First-principles data

Crystal  Case  Theory  Remark  Result
(0001) surface of β-Si₃N₄ bearing 6.0 NH₂ and 6.0 NH per square nanometer  band of the C-C stretch of CH bonded to two C (mixed with the bend of CH bonded to two C; the 2nd highest in wavenumber of 3 such; one mode per cell) at the reacting site after the step N-H* + SiPh(OMe)3 → N-SiPh(OMe)2* + MeOH, 1.5 nm² supercell  r²SCAN+rVV10  the product may have lower forms  average length of the stretching bonds 1.399 Å; longitudinal Cartesian force constant between the bonded atoms 30.8 eV/Å²; relative contribution of the named vibration to the band 65 %
a-SiO₂ surface at a coverage of 4.1 OH/nm²  band of the O-C stretch of CH3 bonded to O (mixed with the Si-O stretch of O bonded to Hf and Si; the 3rd highest in wavenumber of 3 such; 2 modes per cell) at the reacting site before the step O-H* + O-Hf(OMe)3* → (O)2Hf(OMe)2* + MeOH (earlier: Hf(OMe)4 monomer binds at O-H and loses OMe as MeOH), 1.5 nm² supercell  GGA-PBEsol  one small patch, and a learned potential made the glass  average length of the stretching bonds 1.424 Å
O/Ru(0001) at θ = 1/4 ML, hcp hollow sites, (2×2)  band of the antisymmetric N-C stretch of CH3 bonded to N (mixed with the rock of CH3 bonded to N; the lower in wavenumber of 2 such; one mode per cell) at the reacting site after the step Hf(NMe2)4 → Hf(NMe2)3* + NMe2*, 1.0 nm² supercell  r²SCAN+rVV10  the product may have lower forms  average length of the stretching bonds 1.473 Å; longitudinal Cartesian force constant between the bonded atoms 17.5 eV/Å²; relative contribution of the named vibration to the band 62 %